DFT results

Compound  Space group  Theory  Result  experiment
NZP-type KHf₂(PO₄)₃  -  r²SCAN  shear modulus 53.5 GPa; Young's modulus 141 GPa; Poisson ratio 0.32; density 4.30 g/cm³; hydrostatic bulk modulus 129 GPa; universal anisotropy index 0.69  density = 4.39 g/cm³ (single crystal, X-ray density, X-ray diffraction)
Ca2YPaO6  R3  r²SCAN  mean Bader charge (Ca) 1.58 e; mean Bader charge (Y) 2.23 e; mean Bader charge (Pa) 2.91 e; mean Bader charge (O) -1.38 e  -
Fe1 V3  Pm3̄n, no. 223  r²SCAN  states at the Fermi level per eV per atom of its element (V 3d) 0.80; states at the Fermi level per eV per atom of its element (Fe 3d) 0.75  -
F1 I1 Ra1  P4/nmm, no. 129  r2SCAN+rVV10  bulk over shear modulus 2.04; longitudinal sound speed 2.93 km/s; transverse sound speed 1.59 km/s; mean sound speed 1.78 km/s; Debye temperature 169 K; minimum lattice thermal conductivity 0.35 W/(m K)  -